DFT results

compound, symmetry, case, theory, remark, result
Ga2Al2N3As, P3m1, +3% biaxial strain in the (0001) plane, r2SCAN, -, V/N 13.8 Å3/atom
ZrSi3CGe3, Amm2, -, HSE06, -, V/N 16.4 Å3/atom
Ag3PS4, Pmn21, +1% biaxial strain in the (100) plane, PBEsol, without LO-TO splitting, highest-frequency Γ mode without LO–TO splitting 516 1/cm
CdZn3SSe3, Cm, -, HSE06, -, computed VBM–CBM gap 2.14 eV